First-principles data

## ScMgPd (Cmcm)
r²SCAN results
unscreened free-electron (Drude) plasma energy: 4.54 eV
minimum principal-axis bare plasma energy ħω_p,min: 4.06 eV
lowest plasmon excitation energy: 11.99 eV
plasmonic figure of merit −ε′/ε″ at 633 nm: 0.37
solar absorptance at zero transmittance: 39 %
daylight transmission at 10 nm thickness: 38 %

## C54 TiGe2 (Fddd)
r²SCAN results
unscreened free-electron (Drude) plasma energy: 5.03 eV
minimum principal-axis bare plasma energy ħω_p,min: 4.91 eV
lowest plasmon excitation energy: 18.36 eV
solar absorptance at zero transmittance: 43 %
daylight transmission at 10 nm thickness: 20 %
spectral width of the indefinite-permittivity range: 0.00 eV

## hexagonal Au2Zn (P63/mmc)
r²SCAN results
unscreened free-electron (Drude) plasma energy: 8.47 eV
minimum principal-axis bare plasma energy ħω_p,min: 7.85 eV
plasmonic figure of merit −ε′/ε″ at 633 nm: 1.7
solar absorptance at zero transmittance: 21 %
daylight transmission at 10 nm thickness: 39 %
spectral width of the indefinite-permittivity range: 0.00 eV

## rhombohedral Mg2Ni3Zn (R-3m)
r²SCAN results
unscreened free-electron (Drude) plasma energy: 4.55 eV
minimum principal-axis bare plasma energy ħω_p,min: 3.94 eV
lowest plasmon excitation energy: 12.42 eV
plasmonic figure of merit −ε′/ε″ at 633 nm: 0.85
solar absorptance at zero transmittance: 35 %
daylight transmission at 10 nm thickness: 35 %